Computed values

[HSE06] wurtzite AlN (space group P63mc), Y on Al's site next to a vacancy of N, charge +2, spin 1/2, about Cs symmetry, nucleus: N with 4 Al at 1.85 to 1.94 Å, 1.85 Å from the atom with the most spin, mean of 2 alike: isotropic ¹⁴N hfcc = 5.38 MHz, dipolar hyperfine coupling T of ¹⁴N (A∥ = A_iso + 2T) = 0.91 MHz, ¹⁴N nuclear quadrupole coupling constant = 0.70 MHz, asymmetry of the EFG tensor = 0.52, local spin population from Voronoi analysis = 0.018 electrons, l = 0 projected spin population in the atom's PAW sphere = 0.002 electrons